Computed values

Q: What does HSE06 on r2SCAN+rVV10 geometries give for 2H-MoS2 (P63/mmc) with C on 2.08% of the S sites (7.7×10²⁰ cm⁻³) (bulk layered crystal, periodic array of neutral dopants, at the undoped r2SCAN+rVV10 lattice, no spin-orbit coupling) (remark: not checked against measurements)?
A: The shift of the valence band maximum on doping, referenced to the host atomic cores is -0.175 eV, the spectral weight retained by the valence band edge is 80 %, the proportion of the VBM wavefunction residing on C is 3.5 %, the conduction-band shift ΔEc relative to the undoped crystal, aligned at the host cores is 0.071 eV, the CBM spectral weight is 90 % and the C character of the CBM is 0.4 %.

Task: estimate the r2SCAN meta-GGA result for aluminum-doped cubic ZnS (space group F-43m), 1.56% Zn-site substitution, 4.0×10²⁰ cm⁻³ (periodic array of neutral dopants, at the undoped r2SCAN lattice, no spin-orbit coupling) (remark: not checked against measurements).
Answer: shift of the valence band maximum on doping, referenced to the host atomic cores -0.025 eV, spectral weight retained by the valence band edge 96 %, proportion of the VBM wavefunction residing on Al 0.0 %, conduction-band shift ΔEc relative to the undoped crystal, aligned at the host cores -0.037 eV, CBM spectral weight 99 % and Al character of the CBM 0.9 %

Task: estimate the r2SCAN meta-GGA result for AlSb (F-43m) with Ge on 6.25% of the Al sites (1.1×10²¹ cm⁻³) (periodic array of neutral dopants, at the undoped r2SCAN+rVV10 lattice, no spin-orbit coupling) (remark: not checked against measurements).
Answer: shift of the valence band maximum on doping, referenced to the host atomic cores -0.033 eV, spectral weight retained by the valence band edge 99 %, proportion of the VBM wavefunction residing on Ge 1.2 % and VB edge exchange splitting (minority spin minus majority spin) 0.012 eV

Q: What does LAK on r2SCAN geometries give for heavily silicon-doped GaSb (F-43m, 1.1×10²¹ dopant atoms/cm³ on 6.25% of the gallium sites) (periodic array of neutral dopants, at the undoped r2SCAN+rVV10 lattice, no spin-orbit coupling) (remark: not checked against measurements)?
A: The shift of the valence band maximum on doping, referenced to the host atomic cores is -0.099 eV, the spectral weight retained by the valence band edge is 98 %, the proportion of the VBM wavefunction residing on Si is 0.7 %, the conduction-band shift ΔEc relative to the undoped crystal, aligned at the host cores is -0.194 eV, the CBM spectral weight is 91 % and the Si character of the CBM is 5.2 %.